Computed values

Within HSE06, LaTlO3 (P63/mmc) is found to have a c13 of 108.9 GPa, a c33 of 153.3 GPa, a c44 of 54.11 GPa, an isotropic Poisson ratio (VRH) of 0.344, a vL (polycrystal) of 4.892 km s⁻¹ and a polycrystalline transverse sound velocity of 2.383 km s⁻¹.

SnGeSTe (R3m) (under biaxial strain of +0.8% in the (0001) plane) was studied in PBEsol, where its cell length a equals 4.141 Å, its cell parameter along the c axis equals 20.33 Å, its mass per unit volume equals 5.790 g/cc, its average nearest-neighbor distance equals 2.797 Å, its shortest S–neighbor distance in the first coordination shell equals 2.752 Å and its maximum first-shell bond length around sulfur equals 2.915 Å.

WMoPtAl (F-43m) (on the lattice of WMoNiAl) was studied in MACE-MPA-0 (machine-learned potential) (remark: without LO-TO splitting), where its highest phonon wavenumber at q = 0 (without LO–TO splitting) equals 338 cm⁻¹.

Within r2SCAN, W2Cu (P-3m1) is found to have an E_form of 0.34 eV/atom.